Calculated properties

the YIrZn(100) surface (space group Cmcm) (8.3-Å-thick slab) was studied in r²SCAN+SOC, where its work function equals 3.39 eV.

Within DFT-r2SCAN, PdNi2 (space group Immm) is found to have a density of states within about 0.4 eV of the Fermi level of 1.174 states/eV per atom, a spin polarisation near the Fermi level of -76.53 % and a largest spin moment on one atom of 0.853 μB.